Simulation summary

We ran r2SCAN meta-GGA on the (0 1 0) monoclinic Ag₂CuSn surface (space group P2₁/m) (7.0 Å film) and found that its calculated band gap is 0.00 eV.